DFT results

Compound	Space group	Method	K_0 [GPa]
MnRhTe	F-43m	r2SCAN	114
BeCd4SeTe4	R3m	PET-OMAD-S+D3(BJ) (machine-learned potential)	49
MgAgInAl	Cm	MACE-MPA-0 (machine-learned potential)	51
Ta2MoCN2	Pm	PBEsol	316
Si2GeP4	Imma	HSE06	108
NiAuBi3	P21/m	MACE-MPA-0 (machine-learned potential)	47
SrK2SiS3Se	P1	PET-MAD-S 1.6 (machine-learned potential)	26
Al4PAs3	C2/m	PBEsol	93
TaTiSiC3	P3m1	PET-OMat-S (machine-learned potential)	173
Zr2ZnAl	Cmmm	PBEsol	110
Fe5Al4Si	P4/mmm	PBEsol	202
Sn3NO4F3	R3	PBEsol	13
Zr3NbCN3	Amm2	PBEsol	273
MoNAs	Cmc21	PET-MAD-S 1.6 (machine-learned potential)	217
KAgSnF6	P312	PBEsol	23
Ag2SnGeBr6	R3	PBEsol	17
ZrSiNbN3	P3m1	MACE-MPA-0 (machine-learned potential)	279
Nb2TaIr	P42/mmc	PET-MAD-S 1.6 (machine-learned potential)	180
Y2PtTe	R3m	PET-OMat-S (machine-learned potential)	64
Ba2AgP	R-3m	PET-OMat-S+D3(BJ) (machine-learned potential)	23
Rh2Ru	Immm	r2SCAN	303
CsRbK2OI2	I4mm	LDA	20
CaYPt4Zn2	P-6m2	PET-OMat-S (machine-learned potential)	82
TiZrSnS6	Cm	HSE06+D3(BJ)	45